Calculated properties

zinc-blende SZn (F-43m), S-site C; DFT-HSE06 (remark: a charge may not be stable; the host's gap may be too narrow); charge-state transition level (4+/3+) referenced to the VBM: 0.08 eV; charge-state transition level (4+/3+) under the CBM: 3.30 eV; charge-state transition level (0/-) referenced to the VBM: 1.03 eV; charge-state transition level (0/-) under the CBM: 2.35 eV
diamond (C), defect pair of substitutional Mg and substitutional Be, charge-state-specific ground-state geometry; DFT-r2SCAN; P_min (q = -1, E_F at VBM), lowest principal value of the elastic dipole tensor P_ij (P > 0 for expansion): 19.0 eV; second-largest principal value of the elastic dipole tensor P_ij at q = -1 with the Fermi level at the valence band edge (positive sign for expansion): 31.5 eV; maximum eigenvalue of the elastic dipole tensor P_ij for q = -1 and E_F = E_VBM (positive = expansive): 41.1 eV
amorphous multicomponent oxide with In, Ga and Zn cations in a mole ratio of 2:1:2, O atom (bonded to 2 In and 2 Zn; 2.80 Å from the defect) at an O vacancy (charge +2; the missing O was bonded to 2 In, 1 Ga and 1 Zn; nearest metals Ga at 2.1 Å, Zn at 2.4 Å, In at 2.4 Å, In at 2.7 Å and Ga at 3.0 Å); LAK on r2SCAN geometries (remark: such values missed their lab check; a learned potential made the glass; includes a lasting rearrangement of the glass); ¹⁷O C_Q: -2.16 MHz
α-cristobalite SiO2(101) with 4.9 single silanols per nm², reaction O-H* + SiH2Me2 → O-SiHMe2* + H2 (first ligand exchange), 1.63 nm² cell; transition-state theory on HSE06-D3(BJ)//r2SCAN+rVV10 (remark: r2SCAN+rVV10 missed its lab check on barriers); common logarithm of the reaction rate in s⁻¹ per open site under 1 Torr of reactant gas at 100 °C: -15.1; common logarithm of the reaction rate in s⁻¹ per open site under 1 Torr of reactant gas at 200 °C: -11.6; common logarithm of the reaction rate in s⁻¹ per open site under 1 Torr of reactant gas at 300 °C: -9.4; common logarithm of the reaction rate in s⁻¹ per open site under 1 Torr of reactant gas at 400 °C: -7.7; log_10 k(100 °C) for barrier crossing by the adsorbed reactant (k in s⁻¹): -9.6; log_10 k(200 °C) for barrier crossing by the adsorbed reactant (k in s⁻¹): -5.1
diffusion of the B interstitial or interstitialcy along the Σ9 (221)[1-10] symmetric tilt grain boundary in diamond-cubic Si, charge 0; DFT-PBEsol (remark: not checked against measurements; a filled level lies in the conduction band, so the defect's own charge may not be the cell's); lowest-direction migration energy relative to bulk: 0.51 eV; migration barrier in the easiest direction minus the bulk's, plus the segregation energy: -0.32 eV
amorphous In-Zn oxide (In:Zn = 1:1), O atom (bonded to 2 In and 2 Zn at 2.00 to 2.16 Å), defect-free, quenched sample 5; r2SCAN with semicore states (remark: such values missed their lab check; a learned potential made the glass); ¹⁷O C_Q: 2.94 MHz
bare θ-TaN(0001), ending in Ta, etch step CF4(g) → CF3 (on 3 Ta) + F (on 3 Ta) (CF4 breaking its C-F bond), 0.89 nm² cell; r2SCAN+rVV10 (remark: not checked against measurements; a structure isn't fully relaxed; the surface is metastable, as it has a lower form); activation energy of the reverse reaction: 4.06 eV
first transition state in the aqueous cleavage of the Ge-Ge bond of Ge(OH)3-GeH3 (a cluster model of germanium) by HF2⁻ with NH4⁺, 3 further explicit waters, etchant at 1 mol/L, its parts already together, associative path; at this point: Ge-F forms and H transfer; B3LYP-D4/C-PCM; Ge-Ge bond distance (bond to the leaving group): 2.429 Å; imaginary frequency magnitude: 71 cm⁻¹; r(Ge–F, forming): 2.655 Å; angle of the bond being formed to the leaving-group bond: 79 deg
the aqueous cleavage of the Si-O bond of Si(OH)-O at a corner of the cube Si8O12, whose other corners bear H (a cluster model of SiO2) by HF with H3O⁺, 3 further explicit waters, etchant at 1 mol/L, its parts already together, associative path; ωB97M-V/C-PCM//B3LYP-D4 (remark: this method missed its lab check); G(reactant complex) − G(separated reactants) at 25 °C: 31.4 kJ/mol; G(TS1) − G(separated reactants) for Si–F bond formation with H transfer at 25 °C: 85.8 kJ/mol; ΔG_IM relative to the sum of the isolated reactants (adduct intermediate, T = 25 °C): 80.4 kJ/mol; ΔG of the product complex vs. separated reactants (25 °C): 7.8 kJ/mol
OZn (P6_3mc), Cd on Zn's site at the perfect basal screw dislocation, Burgers vector 1/3⟨11-20⟩, line along ⟨11-20⟩, core structure: shuffle set, in the middle of a six-membered ring, one defect per 12.9 Å of line; HSE06 on r2SCAN geometries (remark: the same calculation in r2SCAN missed its lab check in Si); defect–dislocation binding energy at E_F = E_V + 0.03 eV, positive for attraction: 0.53 eV; defect–dislocation binding energy at E_F = E_V + 2.46 eV, positive for attraction: 0.53 eV
pristine GaN(10-10), etch step NF3(g) → 3 F (each on 1 Ga) + N (on 1 N), which frees N2, with the surface's Ga-N formed, and Ga-N and Ga-N parted (NF3 breaking its N-F bond), in-plane cell area of 0.99 nm²; HSE06-D3(BJ)//r2SCAN+rVV10 (remark: not checked against measurements); pre-reaction adsorption energy (negative = favorable): -0.32 eV; E_rxn (product minus isolated reactants): -8.06 eV
amorphous multicomponent oxide with In, Ga and Zn cations in a mole ratio of 3:1:1, O atom (bonded to 2 In, 1 Ga and 1 Zn; to 2 In and 1 Zn without the defect; 1.64 Å from the defect) at an O vacancy with one H 3.9 Å away (charge -1; as H on metal; the missing O was bonded to 2 In and 1 Zn; the metals nearest to the vacant site are Ga at 1.1 Å, Zn at 1.8 Å, Zn at 2.0 Å, In at 3.3 Å and Zn at 3.4 Å); HSE06 on r2SCAN geometries (remark: such values missed their lab check; a learned potential made the glass; it may ionize in a larger cell; metals trap two of the electrons, and in HSE06 such forms are almost never as stable as charge +1); ¹⁷O C_Q: -2.75 MHz
amorphous multicomponent oxide with In, Ga and Zn cations in a mole ratio of 5:1:6, hydroxyl's O at interstitial H (charge +1); r2SCAN with a full core hole (remark: such values missed their lab check; a learned potential made the glass; some sites aren't minima in HSE06; some sites include a lasting rearrangement of the glass); onset energy E_onset of the O K absorption edge at 0.25 Mb (average of 30 site values, 1 eV broadening, calibrated against the measured ZnO peak): 533.25 eV; photon energy at which the O K-edge absorption cross-section rises to 0.25 Mb (lowest of 30 sites, 1 eV broadening, calibrated on the experimental ZnO peak): 532.50 eV; upper end of the range of oxygen K-edge onsets across 30 sites (defined at 0.25 Mb, 1 eV spectral broadening, energy axis calibrated with the measured ZnO peak): 533.92 eV; standard deviation (1σ) of the O K-edge absorption onset over 30 sites: 0.41 eV; O K-edge XANES onset at 0.25 Mb (mean of the 11 sites with 2 In and 1 Zn nearest neighbours, broadened by 1 eV, energy scale aligned to the measured ZnO peak): 533.16 eV; O K-edge XAS onset energy averaged over the 7 sites coordinated by 3 In (at a cross section of 0.25 Mb, broadened by 1 eV, aligned to the experimental ZnO peak): 533.24 eV
2H-AlN, Al-site Re, charge state +4; DFT-r2SCAN; average net Bader charge of 4 nitrogen atoms at a distance of 1.8 Å from the defect centre: -1.69 e; QTAIM charge of a single N atom 3.0 Å away from the defect centre: -2.38 e; average net Bader charge of 12 aluminum atoms at a distance of 3.2 Å from the defect centre: 2.40 e
a-InGaZnO4 (cooling rate 3 K/ps), Ga atom (bonded to 4 O at 1.80 to 1.88 Å), defect-free quenched configuration #6; r2SCAN with semicore states (remark: such values missed their lab check; a learned potential made the glass); ⁷¹Ga C_Q: 19.5 MHz
S substituting for Cu at the Σ5 (310)[001] symmetric tilt grain boundary in θ-CuAl2, 2.2 solute atoms per nm²; PBEsol + Landauer transport (remark: the same calculation in r2SCAN missed its lab check on pure metals' clean boundaries; may include another fault beside the boundary; the solute changed the boundary's structure; may not be converged); impurity-induced excess boundary resistance (resistance × area): 0.327 fΩ m²; resistance–area product (RA): 0.774 fΩ m²; mean electron reflection probability: 42.5 %; Landauer–Büttiker conductance per unit area: 0.5494 ×10¹⁵ S/m²
EtCOOH adsorbed on bare monoclinic HfO2(-111), undissociated, 0.76 molecules/nm²; ωB97M-V//r2SCAN+rVV10 (remark: at best metastable, as a reacted form is lower in r2SCAN+rVV10; a bond of the surface opens); energy of adsorption, negative when adsorption is favorable: -2.04 eV
the reaction Si2Cl6* → SiCl2SiCl3* + Cl* on Si-terminated Mo3Si(110) precovered with 5.9 Br per nm², 1.35 nm² cell; RPBE//rev-vdW-DF2 (remark: DFT didn't follow the whole path; it binds differently on the clean surface; the clean surface's value is doubtful); ΔΔE_TS (covered − clean, each vs. gas phase): 1.57 eV
α-Al2O3 (R-3c), defect pair of Al-site Si and Al-site Ge, charge -1, spin 1/2, about C3 symmetry, nucleus: O with 4 Al at 1.87 to 1.99 Å, 2.81 Å from the atom with the most spin, mean of 3 alike; PBEsol on HSE06 geometries (remark: this charge is never the stable one); isotropic ¹⁷O hyperfine constant A_iso: -60.6 MHz; electron–nuclear dipolar coupling constant T for ¹⁷O (A∥ = A_iso + 2T): -5.62 MHz; ¹⁷O C_Q: 2.25 MHz; Voronoi atomic spin population ρ: 0.054 electrons
nickel interstitial in amorphous ZrO2, q = +1, midgap Fermi level, mean over the most stable site in each supercell; DD-PBE0 on r2SCAN geometries (remark: not checked against measurements; a learned potential made the glass); incorporation energy relative to an isolated Ni atom: -3.76 eV
In-Zn-O in the amorphous phase (In:Zn at. ratio 2:1), O atom (neighbours Zn at 1.92 Å (which has 4 O), In at 2.05 Å (5 O), In at 2.12 Å (5 O); 2.5 Å from the defect) at an O vacancy (charge +2; the missing O was bonded to 3 In and 1 Zn; nearest metals In at 2.3 Å, In at 2.5 Å, In at 2.6 Å, In at 2.8 Å and Zn at 2.9 Å); HSE06 ΔSCF on r2SCAN geometries (remark: not checked against measurements; a learned potential made the glass; includes a lasting rearrangement of the glass; without the cell's charged background, about 0.2 eV higher per unit of positive charge); ΔE_B(O 1s) with respect to the pristine-film O average: -0.35 eV
amorphous multicomponent oxide with In, Ga and Zn cations in a mole ratio of 2:3:1, O atom (bonded to 1 In, 1 Ga and 1 Zn at 1.84 to 2.17 Å), defect-free quenched configuration #6; LAK on r2SCAN geometries (remark: such values missed their lab check; a learned potential made the glass); ¹⁷O C_Q: 4.48 MHz
Se-doped wurtzite ZnO (2.08% anion substitution), stress-free Zn48O47Se supercell, coherent polarization reversal via the layered hexagonal structure; r2SCAN+rVV10 (remark: this method missed its lab check; real films switch at far lower fields); E_c (intrinsic, max. path slope, forward): 18.6 MV/cm; intrinsic coercive field for backward switching, from the steepest slope of the energy path: 18.8 MV/cm
antiparallel bilayer of boron phosphide on MoS2 sliding from AbA Ba to AbA Cb stacking, site letters run upward, cations lowercase and anions uppercase, layers constrained to equal in-plane lattice constants; optB86b-vdW (remark: not checked against measurements); peak interlayer shear stress (out of AbA Cb stacking): 601 MPa
CSi (P6_3mc), Ge on Si's site at the C core of the basal 90° Shockley partial, 4H polytype, Burgers vector 1/3⟨1-100⟩, line along ⟨11-20⟩, glide plane (0001), core structure: glide set, with the single-period reconstruction, one defect per 12.3 Å of line; DFT-r2SCAN (remark: this method missed its lab check in Si); defect–dislocation binding energy at E_F = E_V + 0.51 eV, positive for attraction: 0.26 eV; defect–dislocation binding energy at E_F = E_V + 2.07 eV, positive for attraction: 0.26 eV
In-Zn-O in the amorphous phase (In:Zn at. ratio 1:2), Zn atom (bonded to 3 O; to 4 O without the defect; 2.19 Å from the defect) at an O vacancy holding one H (charge -1; as H on metal; the missing O was bonded to 5 Zn; nearest metals Zn at 1.8 Å, Zn at 1.9 Å, Zn at 2.1 Å, Zn at 2.2 Å and Zn at 2.3 Å); HSE06 on r2SCAN geometries (remark: such values missed their lab check; a learned potential made the glass; it may ionize in a larger cell; metals trap two of the electrons, and in HSE06 such forms are almost never as stable as charge +1); QCC C_Q for Zn-67: 39.9 MHz
Pb substituting for Au at the Σ7 (321)[-111] symmetric tilt grain boundary in fcc Au, one Pb atom per 0.32 nm² of boundary, pulled along its normal at 0 K with the lateral lattice held, 44-site bicrystal 5.1 Å across at its narrowest with boundaries 12 Å apart, strain counted from the clean bicrystal's length, tension positive; DFT-PBEsol (remark: a rearranged structure's, as it has already given way in part); tensile stress at 15% strain: 9.8 GPa; tensile stress at 15.75% strain: 8.6 GPa; tensile stress at 16.5% strain: 8.9 GPa; tensile stress at 18% strain: 8.1 GPa; tensile stress at 21% strain: 8.1 GPa; tensile stress at 24% strain: 8.4 GPa
zircon (O4SiZr), defect pair of interstitial H and Si-site P, charge 0, Cs symmetry, local vibrational mode: the highest of 5, mainly a stretch of P-H; DFT-r2SCAN (remark: rough, as the stretch pulls hard on its neighbours); harmonic frequency shift on replacing the defect's hydrogen with deuterium: -738.0 cm⁻¹; harmonic frequency ratio r = ω(H)/ω(D) for deuterium substitution of the defect's hydrogen: 1.397
reaction Ti(N(CH3)2)3Cp(g) + [AlI3]2(g) + 3 H2(g) → TiAl(s) + AlCp(g) + 3/2 HN(CH3)2(g) + 3/2 CH3NCH2(g) + 6 HI(g); optB88-vdW//rev-vdW-DF2 (remark: this method missed its lab check, putting depositions too far uphill); reaction energy from total electronic energies: 11.04 eV; Δ_rG at 200 °C, p_i = 1 bar for every gas: 6.93 eV; Δ_rG at 300 °C, p_i = 1 bar for every gas: 6.15 eV; Δ_rG at 400 °C, p_i = 1 bar for every gas: 5.39 eV
RuSi (Pm-3m), interstitial Ta; PBEsol on r2SCAN geometries (remark: not checked against measurements; it pushes an atom of Si off its site); heat of solution of Ta from bulk tantalum: 7.07 eV
V_O near the orthorhombic HfO2(100)/amorphous Al2O3 interface, 0.1 Å into the orthorhombic HfO2 layer from interface 2, coordinated by 1 Al plus 2 Hf; DFT-HSE06 (remark: one site in one model); net spin moment of the cell at charge -1: 1 Bohr magnetons; d_min(Al-Hf) across the vacancy, q = -1: 3.00 Å; largest atomic Hirshfeld spin population, on Hf, charge state -1: 0.27 Bohr magnetons
wurtzite BeO, Be-site W; G0W0@r2SCAN + r2SCAN relaxation energies (remark: spin-orbit coupling matters here, and is left out; less sure for a partly filled d or f shell; the host's gap may be too narrow; not converged with the cell's size; not checked against measurements); charge-state transition level (+/0) referenced to the VBM: 6.66 eV; charge-state transition level (0/-) referenced to the VBM: 7.97 eV; charge-state transition level (-/2-) referenced to the VBM: 8.74 eV